DFT results

We ran PBEsol on NaHg2 (P6/mmm, hexagonal) (remark: doubtful) and found that its N(E) within ~0.2 eV of EF is 0.380 states/eV per atom and its average Fermi velocity is 8.469 10⁵ m/s.

We ran PBEsol on Sr3LaSi8 (C222, orthorhombic) (remark: doubtful: it includes the strain energy of another functional's geometry) and found that its SrSi2–LaSi2 mixing energy (I41/amd endmembers as reference) is -4.655 meV/atom.

We ran PBE on Mg2CuAuSn2 (P-4m2) (remark: doubtful) and found that its MgCuSn–MgAuSn mixing energy (F-43m endmembers as reference) is -3.251 meV/atom.

We ran LDA on substitutional Te on the S site (TeS) in AgBiS (Pnma, orthorhombic) (1 in every 8 substituted) (remark: doubtful: it includes the strain energy of another functional's geometry) and found that its substitutional energy is 0.54 eV.

We ran PBE on the (11-20) ordered In0.5Al0.5N surface (P3m1, trigonal) (6.6 Å thick layer) and found that its conduction band minimum below the vacuum level is 4.24 eV.

When a neutral Ca vacancy (next to 3 O and 3 S) in Ca6O4SeS (P-3m1) (36-atom cell, from the pure elements) is calculated with PBEsol, the defect formation energy is 5.44 eV.

We ran r2SCAN+rVV10 on the (110) surface of rutile TiO2 (P42/mnm) (13.0 Å film) and found that its conduction band minimum below the vacuum level is 5.25 eV. When TiO2 (rutile, P42/mnm) is measured, the electron affinity is 3.9 eV (approximate).

When the (11-20) surface of MgPbO3 (R3c) (5.4 Å film) is calculated with HSE06, the ionization potential (IP) is 7.79 eV.

We ran LDA on TiCo6Si5Ge (P-6m2, hexagonal) and found that its N(E) within ~0.4 eV of EF is 0.682 states/eV per atom.

When substitutional Mo on the vanadium site (Mo_V) in TaVC (P-3m1, trigonal) (1 in every 8 substituted) is calculated with LAK (remark: doubtful: it includes the strain energy of another functional's geometry), the substitutional energy is 0.39 eV.

We ran r2SCAN on ordered SrSe0.5S0.5 (P4/mmm, tetragonal) and found that its electron effective mass is 0.40 m_e.

We ran PBEsol on delafossite copper scandium oxide (R-3m, rhombohedral) and found that its unit-cell parameter a is 3.201 Å, its c-axis length is 16.96 Å, its density ρ is 4.651 g/cc, its avg. NN distance rNN is 1.889 Å and its minimum atomic pair distance r_min is 1.816 Å. When CuScO2 (R-3m) is measured, a = 3.22, c = 17.099 Å (delafossite).

When ZrTiGe2Si2 (F222, orthorhombic) is calculated with LDA, the N(E) within ~0.4 eV of EF is 0.363 states/eV per atom.

We ran r2SCAN on Al5GaN6 (P31m) and found that its heat of formation is -1.47 eV atom⁻¹.

We ran LDA on ordered Si0.5Ge2.5N4 (Pm, monoclinic) (remark: doubtful: it includes the strain energy of another functional's geometry) and found that its heat of formation is -0.63 eV atom⁻¹.

We ran PBE on MgPb4SnSe2S4 (Pm, monoclinic) and found that its mean S–neighbor distance (6 nearest neighbors) is 2.958 Å and its mean Se–neighbor distance (6 nearest neighbors) is 3.020 Å.